Simulation summary

| formula | case | functional | remark | quadrupole coupling C_Q of ¹⁷O [MHz] | field-gradient asymmetry η |
|---|---|---|---|---|---|
| amorphous InGaZnO$_4$ cooled from the melt at 270 K/ps | O atom (bonded to 2 Ga and 1 Zn; to 2 Ga and 2 Zn without the defect; 2.29 Å from the defect) at an O vacancy (charge +2; the missing O was bonded to 1 In, 2 Ga and 1 Zn; nearest metals Ga at 2.1 Å, In at 2.2 Å, Ga at 2.3 Å, Zn at 2.4 Å and Ga at 3.6 Å) | r2SCAN meta-GGA | such values missed their lab check; a learned potential made the glass | 6.23 | 0.49 |
| amorphous oxide of Ga and Zn in the atomic ratio 5:1 | O atom (neighbours Ga at 1.83 Å (which has 5 O), Ga at 1.90 Å (4 O), Zn at 1.99 Å (4 O); 1.79 Å from the defect) at an O vacancy holding one H (charge -1; as H on metal; the missing O was bonded to 2 Ga and 2 Zn; nearest metals Ga at 1.4 Å, Ga at 1.7 Å, Ga at 2.1 Å, Ga at 3.0 Å and Ga at 3.6 Å) | LAK on r2SCAN geometries | such values missed their lab check; a learned potential made the glass; metals trap two of the electrons, and in HSE06 such forms are almost never as stable as charge +1 | 4.45 | 0.37 |